First-principles data

TaMo2VC4 in R3m / PET-OMAD-S (machine-learned potential) / formation energy -0.3 eV per atom
SnEu2P2 in Ibam / PBE+U / formation energy -0.6 eV per atom
Mo4S4Se3Te in P3m1 / PET-OMAD-S+D3(BJ) (machine-learned potential) / formation energy -0.8 eV per atom
CoMnZr12Te4 in P-62m / AM05 (remark: doubtful: it includes the strain energy of another functional's geometry) / formation energy -0.6 eV per atom
GeSiO4 in P-3m1 / BLYP (remark: doubtful: it includes the strain energy of another functional's geometry) / formation energy -1.8 eV per atom
Zn2VSc in P4/mmm / PBEsol / formation energy -0.1 eV per atom
In2ZnSiO6 in P-6m2 / r2SCAN+rVV10 (remark: doubtful: it includes the strain energy of another functional's geometry) / formation energy -2.0 eV per atom
Al5NiCo4 in P4/m / SevenNet-0 (machine-learned potential) / formation energy -0.6 eV per atom
WMnSi2 in Amm2 / PBEsol / formation energy -0.1 eV per atom
Zn3CdMgO5 in R3m / LDA (remark: doubtful: it includes the strain energy of another functional's geometry) / formation energy -1.7 eV per atom
WTaTe4 in P-6m2 / PBE (remark: doubtful: it includes the strain energy of another functional's geometry) / formation energy -0.2 eV per atom
LaAuAl3 in I4mm / AM05 / formation energy -0.6 eV per atom
TiO2 in P42/nmc / LDA / formation energy -3.3 eV per atom; vs measured: TiO2 (phase not stated): formation enthalpy = -939.7 kJ/mol (298.15 K)
Pb2HfSnO6 in C2/m / r²SCAN / formation energy -2.2 eV per atom
In3Ni6LiSb3 in P-6m2 / SevenNet-0 (machine-learned potential) / formation energy -0.2 eV per atom
Ho2Mn3Pd3 in P63/mmc / PBE / formation energy -0.3 eV per atom
Hg2CdSe3 in C222 / PBEsol (remark: doubtful: it includes the strain energy of another functional's geometry) / formation energy -0.3 eV per atom
SnHgCu2S4 in Pmn21 / SevenNet-0 (machine-learned potential) / formation energy -0.3 eV per atom
AlYN2 in P-4m2 / MACE-MPA-0+D3(BJ) (machine-learned potential) / formation energy -1.3 eV per atom
W3MoTe8 in P-6m2 / optB88-vdW / formation energy -0.1 eV per atom
PbGe2 in P3m1 / PBE+SOC (remark: doubtful: it includes the strain energy of another functional's geometry) / formation energy 0.2 eV per atom
Zn2SSe in P3m1 / PET-OMAD-S (machine-learned potential) / formation energy -0.7 eV per atom
In4PAsSb2 in R3m / PET-MAD-S 1.6 (machine-learned potential) / formation energy -0.3 eV per atom
Hf2SiGeO8 in Imm2 / r²SCAN / formation energy -3.0 eV per atom